{"formula": "monoclinic AlBrPRb", "sg": "Cc", "case": "+1.5% equibiaxial strain in (100)", "xc": "r²SCAN", "m_h* (harmonic average over directions) [m0]": 2.234}
{"formula": "SnPt4Se10", "case": "sheet, +3% biaxial strain in its plane", "xc": "GGA-PBEsol", "VBM depth below vacuum [eV]": 5.61}
{"formula": "NbSe2", "case": "2D form, both in-plane lattice constants changed by +2.4%", "xc": "GGA-PBEsol", "lowest zone-centre optic mode frequency (negative when imaginary) [cm⁻¹]": 117.8}
{"formula": "orthorhombic AsGa5P4", "sg": "Imm2", "xc": "GGA-PBE", "calculated density [g/cc]": 4.248, "average nearest-neighbor distance [angstrom]": 2.392, "a [angstrom]": 3.929, "b lattice parameter [angstrom]": 19.63, "c-axis length [angstrom]": 5.548, "average nearest-neighbor distance at the 4-coordinate Ga site [angstrom]": 2.405}
{"formula": "cubic Au2PdSn", "sg": "Fm-3m", "xc": "PET-OMat-S (machine-learned potential)", "lowest zone-centre optic mode frequency (negative when imaginary) [cm⁻¹]": 82.23}
{"formula": "theta-NTa", "case": "+3% equibiaxial strain in (0001)", "xc": "r²SCAN", "D(E) averaged from about 0.2 eV below to about 0.2 eV above E_F [states/eV per atom]": 0.032, "energy relative to the unstrained structure [meV atom⁻¹]": 46.98, "half-trace of the in-plane stress tensor (compression negative) [GPa]": 22.15}
{"formula": "RuCo2Ni2Si10", "sg": "R-3m", "case": "-1% biaxial strain in the (0001) plane", "xc": "GGA-PBEsol", "D(E) averaged from about 0.4 eV below to about 0.4 eV above E_F [states/eV per atom]": 0.247, "energy relative to the unstrained structure [meV atom⁻¹]": 2.976, "half-trace of the in-plane stress tensor (compression negative) [GPa]": -3.629}
{"formula": "rhombohedral AlAsInP", "sg": "R3m", "case": "-0.5% equibiaxial strain in (0001)", "xc": "GGA-PBEsol", "remark": "without LO-TO splitting", "maximum zone-center phonon frequency (no LO-TO splitting) [cm⁻¹]": 383}
{"formula": "SrCaO2", "sg": "R-3m", "case": "+1.2% uniaxial strain along [0001]", "xc": "r²SCAN", "volume per atom [Å³/atom]": 15.5}
{"formula": "Ge5C", "sg": "I-4m2", "xc": "r²SCAN", "volume per atom [Å³/atom]": 18.9}
{"formula": "tetragonal AgNb", "sg": "P4/mmm", "case": "keeping the NbRu lattice", "xc": "r²SCAN", "D(E) averaged from about 0.2 eV below to about 0.2 eV above E_F [states/eV per atom]": 0.904, "C11 [GPa]": 213.9, "C12 [GPa]": 234.3, "C13 [GPa]": 315.3, "C33 [GPa]": 231.5, "C44 [GPa]": 120.2}
{"formula": "rhombohedral GaInO3", "sg": "R-3", "case": "ε_[0001] = +0.8%, uniaxial", "xc": "GGA-PBE", "computed E_g [eV]": 1.71, "measured": "unstrained GaInO3 (β-Ga2O3 type, C2/m): band gap = 3.3 eV (approximate)"}